Simulation summary

MgI₂, 2D sheet, uniaxial strain ε_yy = -0.8%, y in-plane and ⊥ shortest lattice vector by vdW-DF-cx → VBM depth below vacuum 6.20 eV
BaTeF6 in Fdd2, +1% uniaxial strain along [010] by r2SCAN meta-GGA → electron band mass 3.83 m_e